Simulation summary

compound, space group, case, functional, remark, energy of substitution [eV]
Sn2Ge2Se3Te, Pm, "Bi substituting for Se (site 4 of 6), 1 in 12", hybrid DFT (HSE06), doubtful: it includes the strain energy of another functional's geometry, 1.98
langasite-type Ba3Ga3Si2NbO14, -, "Sb_Si defect, substitution level 1/4", mBEEF, doubtful: it includes the strain energy of another functional's geometry, 7.12
La2Pd4AuSb3, C222, "Li_Pd defect (site 2 of 3), substitution level 1/12", DFT (r2SCAN), doubtful: it includes the strain energy of another functional's geometry, -0.18
ScFeSi, P4/nmm, "Co_Fe defect, substitution level 1/8", DFT (r2SCAN), -, -0.74
Ca2Rh4NiB4, Fmmm, "Co_Rh defect (site 1 of 2), substitution level 1/12", SOGGA, doubtful: it includes the strain energy of another functional's geometry, 0.77
Ti3NbMoAl3, P4mm, "Ga_Al defect (next to 4 Al, 4 Nb and 4 Ti), substitution level 1/12", SevenNet-l3i5 (machine-learned potential), doubtful: it relaxed to a cell whose proportions differ from the given one's by over 8%, -0.02
Hf3CSb, Cmcm, "B_C defect, substitution level 1/6", hybrid DFT (HSE06), -, 0.59
BaCaS2, P63/mmc, "Pb_Ca defect, substitution level 1/8", DFT (r2SCAN), -, 3.53
Ca5Pd2, P-1, "Ta_Ca defect (4-fold site), substitution level 1/20", optB88-vdW, doubtful: it includes the strain energy of another functional's geometry, 2.40
LaScGa6, P4/mmm, "Hg substituting for Ga (next to 8 Ga and 4 La), 1 in 24", PET-OMat-S (machine-learned potential), -, 0.32
Ta10Ge5Si, F222, "Zr_Ta defect (4-fold site), substitution level 1/20", hybrid DFT (HSE06), -, -0.27
A15 V3Pd, -, "Mn_Pd defect, substitution level 1/8", DFT (r2SCAN), -, -0.12
Fe3Ni5, Cmmm, "Cu_Fe defect (next to 4 Fe and 8 Ni), substitution level 1/12", PET-OMat-S (machine-learned potential), -, 0.21
dinickel boride, I4/mcm, "In_B defect, substitution level 1/8", r2SCAN-L, doubtful: it includes the strain energy of another functional's geometry, 3.77
Sc3In2GaN6, P-3m1, "O_N defect (next to 3 Ga and 3 In), substitution level 1/18", DFT (r2SCAN), -, -2.67
Ti2In5, P4/mbm, "Ta_Ti defect, substitution level 1/8", r2SCAN+rVV10, -, 0.74
Ca2Mg3Ir, P63/mmc, "Zr_Ca defect, substitution level 1/12", r2SCAN+D3(BJ)-ATM+SOC, doubtful: it includes the strain energy of another functional's geometry, 0.21
TaNb3As2P2, P1, "Ti_Nb defect (next to 2 As and 4 P), substitution level 1/9", DFT (PBEsol), -, -0.05
HfPd4Al3, R-3m, "Ta_Hf defect, substitution level 1/4", rev-vdW-DF2, doubtful: it includes the strain energy of another functional's geometry, 1.57
geikielite (MgTiO3), R-3, "Ba substituting for Mg, 1 in 14", SevenNet-0+D3(BJ) (machine-learned potential), -, 1.95
In4P3As, Pmm2, "Se_As defect, substitution level 1/4", vdW-DF-cx, doubtful: it includes the strain energy of another functional's geometry, 0.14
TiNbMo, P3m1, "Mn_Mo defect, substitution level 1/9", r2SCAN+rVV10, -, 0.59
Mn2CoGe, F-43m, "Pd substituting for Ge, 1 in 8", DFT (r2SCAN), -, -0.25
MgCd5S2Te4, P3m1, "Sb_Te defect (site 3 of 4), substitution level 1/12", BEEF-vdW, doubtful: it includes the strain energy of another functional's geometry, 1.50